First-principles data

With r²SCAN, we obtain for Ru incorporated on the C sublattice in Si2CN4 (space group #41) a distance between Ru and its nearest neighbor N in the +2 charge state of 1.70 Å, a Ru off-site displacement, q = +2 of 1.13 Å, a distance between Ru and its nearest neighbor N in the +1 charge state of 1.69 Å, a Ru off-site displacement, q = +1 of 1.02 Å, a distance between Ru and its nearest neighbor N in the -1 charge state of 1.74 Å and a Ru off-site displacement, q = -1 of 1.19 Å.